DFT results

1. α-cristobalite SiO<sub>2</sub>(101) slab with single (Q3) silanols at a coverage of 4.9 nm⁻², N atom (in C4H13N2OSn; bonded to 2 C and Sn; one of 2 alike) of the adsorbed product of the step O-Sn(NMe2)3* + H2O → O-Sn(NMe2)2(OH)* + HNMe2 (earlier: Sn(NMe2)4 binds at O-H and loses NMe2 as HNMe2), at a coverage of 0.61/nm²: PBEsol ΔSCF on r2SCAN+rVV10 geometries (remark: its lab check passed, but had no case like this; the product may have lower forms) E<sub>B</sub>(N 1s) (adsorbate-free surface E<sub>vac</sub> = 0, calibrated to one experimental line) 404.32 eV
2. bare TiN(100), N atom (bonded to H, C and N) of intact adsorbed benzotriazole, coverage 0.86 per nm²: r2SCAN ΔSCF on r2SCAN+rVV10 geometries (remark: its lab check passed, but had no case like this) E<sub>B</sub>(N 1s) (E<sub>F</sub> = 0, calibrated to one experimental line) 401.18 eV, nitrogen 1s core-electron binding energy shift (ΔCEBE) from the same level in the substrate 3.97 eV, initial-state contribution to the N 1s core-level shift relative to the substrate peak 3.21 eV, final-state term of ΔE<sub>B</sub>(N 1s) relative to the substrate peak 0.76 eV
3. O(2×2)/Ru(0001) surface with hcp-site O at 1/4 ML coverage, N atom (bonded to 2 H, and to 2 Ru of the surface) of intact adsorbed NH2, at a coverage of 0.99/nm²: PBEsol ΔSCF on r2SCAN+rVV10 geometries E<sub>B</sub>(N 1s) (E<sub>F</sub> = 0, calibrated to one experimental line) 398.08 eV
4. β-Si<sub>3</sub>N<sub>4</sub> (0001) facet functionalized with NH<sub>2</sub> at 6.0/nm² and NH at 6.0/nm², N atom (in Cl2H2NSi; bonded to 2 H and Si; donating an H bond to N) of the adsorbed product of the step N-SiCl3* + NH3 → N-SiCl2(NH2)* + HCl (earlier: SiCl4 binds at N-H and loses Cl as HCl), at a coverage of 0.67/nm²: PBEsol ΔSCF on r2SCAN+rVV10 geometries (remark: its lab check passed, but had no case like this; the product may have lower forms) E<sub>B</sub>(N 1s) (adsorbate-free surface E<sub>vac</sub> = 0, calibrated to one experimental line) 402.61 eV, nitrogen 1s core-electron binding energy shift (ΔCEBE) from the same level in the substrate 2.06 eV
5. GaN(10-10) with one OH on each surface Ga atom and one H on each surface N atom: r2SCAN ΔSCF on r2SCAN+rVV10 geometries (remark: its lab check passed, but had no case like this) bulk-like N 1s binding energy at about 6 Å depth (vacuum-level reference, calibrated using one measured line) 402.17 eV
6. amorphous HfO2 with 6.7 OH per nm², N atom (bonded to 3 H, and to Hf of the surface) of intact adsorbed NH3, coverage 0.84 per nm²: PBEsol ΔSCF on r2SCAN+rVV10 geometries (remark: its lab check passed, but had no case like this; one small patch, and a learned potential made the glass) E<sub>B</sub>(N 1s) (adsorbate-free surface E<sub>vac</sub> = 0, calibrated to one experimental line) 405.06 eV
7. AlN(10-10), with one NH2 on each top Al and one H on each top N, surface N atom (bonded to 2 H and Al, and to Hf of the adsorbate; 0.1 Å above the adsorbate-free surface's top heavy atom) beside the adsorbed product of the step N-H* + HfCl4 → N-HfCl3* + HCl, coverage 1.08 per nm²: PBEsol ΔSCF on r2SCAN+rVV10 geometries (remark: its lab check passed, but had no case like this; the product may have lower forms) E<sub>B</sub>(N 1s) (adsorbate-free surface E<sub>vac</sub> = 0, calibrated to one experimental line) 402.81 eV, nitrogen 1s core-electron binding energy shift (ΔCEBE) from the same level in the substrate 1.87 eV
8. monoclinic HfO2(001) between TaN(001) electrodes, N atom (bonded to 4 Ta at 2.18 to 2.32 Å and 1 Hf at 2.27 Å; in the electrode's outer plane) in a stack: r2SCAN ΔSCF (remark: atoms' shifts narrowly missed their lab check; one small model of the interface; the stack has a lower, rebuilt form) E<sub>B</sub>(N 1s) relative to E<sub>F</sub>, calibrated to one measured peak 397.40 eV, N 1s binding energy shift relative to the average peak position in the electrode interior -0.31 eV
9. O-covered Mo(110) (0.50 ML, threefold sites, 2×1), N atom (in C2H6N; bonded to 2 C, and to 2 Mo of the surface) of the adsorbed product of the step SiMe3(NMe2) → SiMe3* + NMe2*, at a coverage of 0.89/nm²: RPBE ΔSCF on r2SCAN+rVV10 geometries (remark: its lab check passed, but had no case like this; the product may have lower forms) E<sub>B</sub>(N 1s) (E<sub>F</sub> = 0, calibrated to one experimental line) 398.28 eV
10. a-Al<sub>2</sub>O<sub>3</sub> with OH coverage of 7.2 nm⁻², N atom (bonded to 2 H and C, and to Al of the surface) of intact adsorbed MeNH2, at a coverage of 0.90/nm²: HSE06 ΔSCF on r2SCAN+rVV10 geometries (remark: one small patch, and a learned potential made the glass; the surface is metastable, as it has a lower form) E<sub>B</sub>(N 1s) (adsorbate-free surface E<sub>vac</sub> = 0, calibrated to one experimental line) 406.28 eV
11. bare a-InGaZnO<sub>4</sub> surface, N atom (in C10H30N5Ta; bonded to 2 C and Ta; one of 3 alike) of reacted Ta(NMe2)5 (split into C8H24N4Ta (on Ga and O) and C2H6N (on Ga)), at a coverage of 0.86/nm²: HSE06 ΔSCF on r2SCAN+rVV10 geometries (remark: its lab check passed, but had no case like this; one small patch, and a learned potential made the glass; other products may be lower) E<sub>B</sub>(N 1s) (adsorbate-free surface E<sub>vac</sub> = 0, calibrated to one experimental line) 403.93 eV
12. bare, unpassivated NiSi(010) (space group No. 62, Pnma setting, b shortest), N atom (in C6H18N3Si; bonded to 2 C and Si, and to Si of the surface) of reacted SiH(NMe2)3 (split into C6H18N3Si (on Si) and H (on Ni)), at a coverage of 0.89/nm²: r2SCAN ΔSCF on r2SCAN+rVV10 geometries (remark: its lab check passed, but had no case like this; the thin slab distorts; the surface is metastable, as it has a lower form; other products may be lower) E<sub>B</sub>(N 1s) (E<sub>F</sub> = 0, calibrated to one experimental line) 400.19 eV
13. gaseous trihydrido(trimethylamine)aluminium (AlH3(NMe3)), N atom (bonded to 3 C and Al), one molecule in free space: HSE06 ΔSCF on r2SCAN+rVV10 geometries (remark: its lab check passed, but lacked some of these elements) N 1s photoelectron peak position on a vacuum-referenced binding-energy scale calibrated with one experimental line 406.61 eV, N 1s core-level shift with respect to N bound to 3 H atoms in gaseous NH<sub>3</sub> 1.09 eV
14. clean GaAs(110), N atom (bonded to 2 C, and to Ga of the surface) of intact adsorbed pyridine, at a coverage of 0.74/nm²: HSE06 ΔSCF on r2SCAN+rVV10 geometries (remark: its lab check passed, but had no case like this; less sure, as electrons probably drifted into a level that the hole pulls down) E<sub>B</sub>(N 1s) (adsorbate-free surface E<sub>vac</sub> = 0, calibrated to one experimental line) 404.92 eV
15. TiN(001)/amorphous HfO<sub>2</sub>/TiN(001) with an excess of 5.2 O atoms nm⁻², N atom (bonded to 5 Ti at 2.05 to 2.18 Å; 3.4 Å from the defect's centre; in the electrode's outer plane) at Mg on Hf's site (3.1 Å into the amorphous HfO2 from the electrode's outer plane) in a stack: LAK ΔSCF on r2SCAN geometries (remark: atoms' shifts narrowly missed their lab check; one small model of the interface; the stack has a lower, rebuilt form) E<sub>B</sub>(N 1s) relative to E<sub>F</sub>, calibrated to one measured peak 396.23 eV, shift in the nitrogen 1s binding energy from its average in the interior of the electrode in the structure without the defect -1.00 eV